Computed values

PBE predicts that a neutral V_Sn center (site 2 of 2) in ordered Ge0.75Sn0.25 in #156 (simulation box of 32 atoms) has a mean radial shift ⟨Δr⟩ of the defect's first neighbours (negative if inward) of -0.533 angstrom and a largest host-atom relaxation distance of 0.598 angstrom.

PBEsol predicts that CSi6Sn in #6 has a calculated energy gap of 0.00 eV.